Q: What does vdW-DF give for TaV2MoO6 in R3, rhombohedral (remark: doubtful: it includes the strain energy of another functional's geometry)?
A: The energy of mixing from V3MoO6 and Ta3MoO6 in the R3 structure is -50.30 meV/atom.